Computed values

* Si (silicon) (Fd-3m), ordered alloy with germanium at a site fraction x = 1/2 on the silicon sublattice, neutral SiGe cell of symmetry F-43m: r²SCAN (remark: good to about 1 Å³) volume change per Ge atom relative to the pure host 2.4 Å³